Compound  Case  Method  Remark  E_B(Mo 3d5/2) (E_F = 0, calibrated to one experimental line) [eV]  Binding energy offset of the molybdenum 3d5/2 photoemission peak from the substrate's own peak [eV]  Initial-state contribution to the substrate-referenced molybdenum 3d5/2 binding-energy shift [eV]  ΔBE_final(Mo 3d5/2) vs. substrate peak [eV]
pristine Mo(110)  surface Mo atom (bonded to 10 Mo, and to N and Ti of the adsorbate; 0.2 Å above the adsorbate-free surface's top heavy atom) beside intact adsorbed Ti(NMe2)4, surface concentration Γ = 0.89 nm⁻²  r2SCAN ΔSCF on r2SCAN+rVV10 geometries  its lab check passed, but had no case like this  227.73  -0.16  -0.09  -0.07